DFT results

| Crystal | Symmetry | System | Method | Remark | Result |
|---|---|---|---|---|---|
| two-atom system of uncharged As and Tc in free space | - | lowest state found, φ defined by V(r) = (Z_1Z_2e²/4πε_0r)φ(r) | scalar-relativistic r2SCAN | not checked against measurements | screening function Φ(R = 0.7 Å) 0.0224; screening function Φ(R = 0.8 Å) 0.0156; screening function Φ(R = 0.9 Å) 0.0111 |
| otherwise H-covered Ge(001)-2×1 | - | reaction Si2H6(g) → Si2H5* + H* (dissociative adsorption; Si2H5 goes to the Ge atom and H to the Sn atom) at the two atoms of one dimer (bare Ge and bare Sn), 2.56 nm² cell | HSE06-D3(BJ)//r2SCAN+rVV10 with a ωB97M-V cluster correction | r2SCAN+rVV10 missed its lab check on barriers; a lower path may exist | energy barrier measured from the adsorbed state 1.27 eV; energy of the transition state above the separated reactants 0.71 eV; reverse barrier height Eb,rev 2.23 eV; Ea,overall (largest energy increase from any state to a later one) 1.27 eV |
| NiSi | Pnma | free-standing 0.67 nm thick (010) film, 4 atomic layers | r²SCAN | - | density of states at the Fermi level 0.357 states/(eV atom) |
| gas-phase dissociative electron attachment e⁻ + SnH3Et → SnH3 + C2H5⁻ | - | - | PBE0-D3(BJ)//ωB97X-D3(BJ) | not checked against measurements | thermodynamic threshold energy at 0 K 3.02 eV |
| Al_Hf–V_O pair at the 180° (010) DW in polar o-phase HfO2 (Pca2_1) | - | tetragonal mode flipped at the wall with zero polar-layer shift (local Pbca stacking), total defect charge +1, sites (0, 0, 0) and (-0.25, -0.25, -0.25) of the nonpolar prototype cell, 3-fold O site, areal pair density 1/(53 Å²) | LDA on r2SCAN+rVV10 geometries | not checked against measurements; the defect partly reverses its neighbours; the defect changes its form as the wall passes; uncorrected for its images' field, which can attract the wall | unsigned energy difference of the defect between the two domains 0.166 eV |
| (201) twin plane in monoclinic HfO2 | - | - | r²SCAN | not checked against measurements | work of separation relative to the crystal's relaxed free surfaces 1.71 J m-2; W_sep (perfect crystal, cleaved on the boundary planes) 3.30 J m-2 |
| α-alumina | R-3c | N(O)-Si(Al) complex, q = 0 | r²SCAN | - | Bader charge of one O atom 2.1 Å from the defect center -1.67 e; average partial charge from Bader analysis of 3 oxygen atoms 2.2 Å away from the defect center -1.67 e; Bader charge of one Al atom 2.2 Å from the defect center 2.50 e; Bader charge of one Al atom 2.4 Å from the defect center 2.49 e; Bader charge of one Al atom 2.6 Å from the defect center 2.50 e; average partial charge from Bader analysis of 2 oxygen atoms 2.8 Å away from the defect center -1.67 e |
| w-aluminum nitride | - | Al(i) defect, charge +1, atom: N with 5 Al at 1.91 to 2.13 Å, 1.9 Å from the defect | r2SCAN ΔSCF | such values missed their lab check | EB(N 1s) − EB(N 1s, perfect crystal) 1.30 eV; initial-state term of ΔEB(N 1s) (defective minus perfect crystal) 1.59 eV; final-state contribution to the N 1s core-level shift relative to the perfect crystal -0.29 eV |
| Al_Ga with added F near the a-Al2O3/a-InGaZnO4 interface | - | 6.3 angstroms inside the InGaZnO4 (amorphous) from interface 1 | HSE06 | one site in one model; includes a wider rearrangement of the stack; not checked against measurements | EB, positive when bound, relative to interstitial F 6.3 Å deep in amorphous InGaZnO4, EF = E_CBM of amorphous InGaZnO4 -0.36 eV |
| perovskite CaTiO3 | - | (110) film at 0% biaxial strain, space group P-1 | PBEsol | not checked against measurements | strain energy relative to the unstrained cell 2.9 meV per formula unit; in-plane stress (σxx + σyy)/2 (tensile positive) -0.2 GPa |
| surface reaction CH3CH* + O* ⟶ CH2CH* + OH* on the Ru(10-11) slab | - | - | RPBE//rev-vdW-DF2 | - | activation barrier with respect to the separately adsorbed reactants 1.48 eV |
| atomic O adsorbed on TiN(111), with a full layer of O in the places of the next N | - | coverage 1.08 per nm² | r2SCAN+rVV10 | not checked against measurements; an idealized termination; a bond of the surface opens | E_slab+ads − E_slab − E_ads,free -5.40 eV; adsorption energy referenced to half a gas-phase O2 molecule -2.56 eV |
| Si on Hf's site in a stack of amorphous HfO2 between Ti3AlC(001) electrodes | - | 3.2 Å from the electrode's outer plane at interface 1, in the amorphous HfO2, at a site bonded to 1 Al + 5 O, 7.2×10¹³ per cm² | LAK | one site in one model; another form of the defect shifts it differently; only its sign was checked against measurements | change in the barrier to electrons at the gate electrode (positive when the effective work function goes up) -0.25 eV |
| ferroelectric o-phase (Pca21) Hf0.5Zr0.5O2 (001) layer between two grounded Mo (110) contacts | - | 8 cation planes thick, ordered alloy, bcc Mo strained to fit the film, abrupt single-domain model, polarization counted from cubic fluorite, polarized from bottom to top, with one O moved from the film's outermost layer into the electrode at the bottom interface, one per 79 Å², neutral cell | PBEsol with a finer k-mesh on r2SCAN+rVV10 geometries | not checked against measurements; the moved atom left the layer that it was put in; an unfinished lab check has two electrodes in the wrong order | energy to transfer that O atom into the electrode 2.21 eV |
| gas-phase DI channel e⁻ + YBr2(NH2) → 2e⁻ + YBr(NH2)⁺ + Br | - | - | CCSD(T)//ωB97X-D3(BJ) | not checked against measurements | thermodynamic threshold energy at 0 K 10.81 eV |
| amorphous In-Ga-Zn-O (In:Ga:Zn = 3:1:1) | - | In atom (neighbours O at 2.08, 2.14, 2.21, 2.23, 2.26 and 2.35 Å; nearest metal Zn at 3.11 Å; 5.01 Å from the defect) at an O vacancy holding one H (charge 0; as H on metal; the missing O was bonded to 4 In; nearest metals In at 2.1 Å, In at 2.1 Å, In at 2.6 Å, In at 2.6 Å and In at 2.9 Å) | r²SCAN | not checked against measurements; a learned potential made the glass; it may ionize in a larger cell; this method's Ga and In couplings were 30 to 70% too small in two measured radicals; the isotropic part lacks core polarization; this form is never the stable one in HSE06 | ¹¹⁵In isotropic hyperfine coupling constant 163 MHz; ¹¹⁵In hyperfine interaction along the principal axis of weakest coupling 161 MHz; middle eigenvalue of the In-115 hyperfine matrix (ordered by magnitude) 161 MHz; principal ¹¹⁵In hyperfine coupling constant of greatest magnitude 167 MHz |